Simulation summary

r2SCAN+U predicts that Sr3LaTi2O8 [P1] has a B/G of 2.42, a vl of 6.16 km/s, a transverse elastic wave velocity vt of 3.18 km/s, a Debye sound velocity vD of 3.56 km/s, a θD of 442 K and a lower limit of lattice thermal conductivity of 1.2 W/(m K). r²SCAN gives La2CuAg3Sn4 [P-4m2] a Cu NQCC (absolute value) of 6.11 MHz and a Cu NQR frequency ν_NQR (highest line) of 3.06 MHz. r²SCAN predicts that Sr3Zn3Si2 [Cmcm] has a CIELAB lightness L* of 75, a colour parameter a* of -1, a CIELAB b* of 6 and a C* of 6. HSE gives CsAuSe [Cmcm] a computed smallest direct gap of 2.87 eV, a bandgap calculated with spin–orbit coupling (SOC) of 2.48 eV and a computed min. direct gap (incl. SOC) of 2.77 eV. r²SCAN gives ErAc2ScO6 [P2_1/c] a mean atomic volume of 14.8 Å³ per atom. r2SCAN+U shifted to the HSE06 gap predicts that SrCr(PO4)2 [C2/m] has a computed absorption edge offset above Eg of 0.04 eV, a direct-transition absorption onset at α = 10 × 10⁴ cm⁻¹ of 1.94 eV, a direct optical absorption coefficient α at λ = 589 nm of 7.1 per μm and an ideal solar cell efficiency η (thickness L = 0.5 μm, direct absorption) of 24.1 %. r²SCAN gives Fe3Ir [I4/mmm] a m(Ir) of 0.73 μ_B. r2SCAN+rVV10 gives Ba2GaSnSe5 [Cmc21] a centroid of the occupied Sn 5s PDOS (EF = 0) of -6.52 eV, a tin 5p occupation number per atom of 1.9, a selenium 4p occupation number per atom of 4.9 and a centroid of the occupied Se 4p PDOS (EF = 0) of -2.60 eV. r²SCAN predicts that Ba2PdCu3Sb4 [P-4m2] has an antimony 5s occupation number per atom of 1.8, a centroid of the occupied Sb 5s PDOS (EF = 0) of -9.46 eV, an antimony 5p occupation number per atom of 4.0 and a centroid of the occupied Sb 5p PDOS (EF = 0) of -2.97 eV. r²SCAN gives Z phase (CrNbN) a plasma energy of 4.81 eV, an RMS Fermi velocity of 5.05 ×10⁵ m/s, a ρλ of 11.9 ×10⁻¹⁶ Ω m², a minimum plasma energy ħω_p of 0.84 eV, a ħω_p (max) of 5.87 eV and a resistivity × MFP along the best axis of 8.01 ×10⁻¹⁶ Ω m². r2SCAN+rVV10 predicts that Rb2YNpS4 [P2/m] has an E_hull of 3 meV atom⁻¹, an E_coh of 4.95 eV/atom, a calculated density of 4.66 g/cc and a SOC-corrected formation energy of -2.026 eV/atom. r²SCAN gives MgZrPd2Ag2In2 [P-4m2] a formation energy from the elements of -0.44 eV/atom. r2SCAN+rVV10 predicts that La5BiS4 [C2/m] has a real part ε1 of the complex permittivity for 633 nm light of 1.5 and an imaginary permittivity ε″ at 633 nm of 3.1. r²SCAN gives CsRbAlF6 [P3m1] an interband ε2 at 0.5 eV of 8.1, an interband ε2 at 0.75 eV of 4.4, an interband ε2 at 1 eV of 0.41, an interband ε2 at 1.25 eV of 0.06, an interband ε2 at 1.5 eV of 0.16 and an interband ε2 at 2 eV of 0.03. r2SCAN+rVV10 predicts that LiTlSm2S4 [Cmcm] has a formation energy from the elements of -1.88 eV/atom. r²SCAN predicts that PdGe12Si16P3 [P1] has a magnetization M of 0.03 Bohr magnetons per atom. r²SCAN predicts that Ti2MnFePt2Ga2 [P-4m2] has a mean atomic volume of 14.4 Å³ per atom. HSE gives PbZrO3 [I4/mcm] a computed smallest direct gap of 3.32 eV, a bandgap calculated with spin–orbit coupling (SOC) of 2.79 eV and a computed min. direct gap (incl. SOC) of 2.98 eV. r²SCAN predicts that Ga-1212 (Sr2YCu2GaO7) has a magnetization M of 0.00 Bohr magnetons per atom. r2SCAN+U gives Ca2LaCu2GaO7 [Ima2] a maximum integrated spin magnetization within an atomic sphere of 0.60 μ_B, a mean spin splitting ⟨ΔEs⟩ of the filled bands (topmost 1 eV) of 0.011 eV, an avg. spin splitting (CBM to CBM + 1 eV) of 0.011 eV and a total energy of the lowest non-AM ordering minus that of the lowest AM ordering of 0.0 meV per magnetic atom. r2SCAN+rVV10 predicts that KReH2Br8 [P-1] has an unsigned on-site spin magnetic moment (Re, w/ SOC) of 1.33 μ_B and a net μ_spin (SOC) of 1.94 μB per formula unit. HSE gives Ca3TbTi4O12 [Pm] (remark: 4f levels left out) a computed bandgap Eg for a single spin orientation of 4.57 eV. r²SCAN predicts that Y3Mg3Pt2Al [P-62m] has a reflectance at 450 nm of 56 %, a reflectance at 550 nm of 62 %, a reflectance at 633 nm of 61 % and a reflectance at 650 nm of 61 %. r2SCAN+rVV10 gives SrLaAgSe2S [Cmcm] a stiffness coefficient c11 of 103 GPa, a stiffness coefficient c12 of 35.0 GPa, a stiffness coefficient c13 of 30.0 GPa, a stiffness coefficient c22 of 76.2 GPa, a stiffness coefficient c23 of 34.4 GPa and a stiffness coefficient c33 of 87.9 GPa.